Compound	Space group	Case	Functional	Remark	Result
orthorhombic Ca3In2Ge	Cmmm	-	PET-MAD-S 1.6 (machine-learned potential)	-	lowest ω_opt(Γ) (< 0 if imaginary) 51.84 1/cm
HfZrN2	P63/mmc	-	PET-OMat-S (machine-learned potential)	without LO-TO splitting	highest phonon wavenumber at q = 0 (without LO–TO splitting) 555 1/cm
orthorhombic Li2HgSiSe2Te2	Fmm2	+2.4% shear, axes [010] and [100]	PBEsol	-	lowest ω_opt(Γ) (< 0 if imaginary) 25.08 1/cm
monoclinic Y2HfTiN2O4	C2	-	HSE06	-	electron effective mass 0.78 m_0
CaYNi2As2	P-3m1	-	vdW-DF-C09	doubtful: it includes the strain energy of another functional's geometry	E_form -0.97 eV per atom
SrCaAu2Zn	Imm2	-	r2SCAN+SOC	-	theoretical energy band gap 0.00 eV
rocksalt BeO	-	-	RPA@r2SCAN	-	ΔE relative to the ZB phase 490.3 meV atom⁻¹
cubic Cs3SO4F	P-43m	-	LDA	without LO-TO splitting	highest phonon wavenumber at q = 0 (without LO–TO splitting) 1055 1/cm
rhombohedral RbBiIn2Cl6	R3	-	HSE06	-	K0 12 GPa
MgCdZnSe3	Imm2	-	optPBE-vdW	-	cell volume per atom 27.0 Å^3/atom
cubic CuGaC4N4	P-43m	-	r2SCAN	-	cell volume per atom 19.6 Å^3/atom
Cs2ZrCl6	P-3m1	-	r2SCAN+D3(BJ)+SOC	doubtful	hole effective mass (harmonic mean over directions) 2.611 m_0